DFT results

alpha-cristobalite beryllium difluoride (0 0 1) (P4_12_12), 5.0-Å-thick slab by DFT-LDA => E_vac − E_CBM 2.64 eV